First-principles data

Formula; Symmetry; System; Method; Remark; Substitution energy [eV]
Si2 Ta1; No. 153; Ir_Ta center, 1 in 9; optB86b-vdW; doubtful: it includes the strain energy of another functional's geometry; 1.3
NiTa2O6; P42/mnm; Mg substituting for Ni, 1 in 4; PBEsol; -; -4.7
Mg6 Pd1 Rh2; No. 164; Sn_Mg center (next to 3 Mg, 1 Pd and 3 Rh), 1 in 24; MACE-MPA-0 (machine-learned potential); -; -0.3
Ba3NiO4; R-3c; Ge substituting for Ni, 1 in 4; PBEsol; -; -1.6
Pt9 Sb1 Y2; No. 123; Sn_Sb center, 1 in 4; r²SCAN; -; -0.9
O4 Sn1 Sr2; No. 138; As_O center (site 3 of 3), 1 in 16; PBEsol; -; 6.0
In1 Ni3; No. 194; Al_In center, 1 in 6; HSE06; doubtful: it includes the strain energy of another functional's geometry; -0.9
Cu1 Ga1 Te2; No. 156; As_Te center (next to 3 Cu and 1 Ga), 1 in 18; r²SCAN; -; 0.4
Au4 Ga3 La2 Si1; No. 21; Cd_Au center (site 1 of 3), 1 in 12; PET-OMat-S (machine-learned potential); -; 0.6
A15 Mo3Ge; -; Rh_Mo center, 1 in 24; PET-OMat-S (machine-learned potential); -; 0.6
MgZrAu6; C2/m; Hf substituting for Zr, 1 in 4; PBEsol; -; 0.1
C4 Cr1 Nb1 Ta2; No. 160; Hf_Nb center, 1 in 4; HSE06; doubtful: it includes the strain energy of another functional's geometry; -0.8
Mg2YAu2; I4/mmm; Cu substituting for Au, 1 in 10; SevenNet-l3i5 (machine-learned potential); -; 1.3
Ti4Co7Ge6; Im-3m; Ta substituting for Ti, 1 in 8; HSE06; -; 1.2
ThIn2PbTe4; P2/m; Sb substituting for Te (next to 3 In, 2 Pb and 1 Th), 1 in 16; r²SCAN+rVV10; doubtful: it includes the strain energy of another functional's geometry; 1.1
Al3 Ga1 In1 Sb5; No. 1; Hg_Al center (site 3 of 3), 1 in 9; HSE06; doubtful: it includes the strain energy of another functional's geometry; 1.3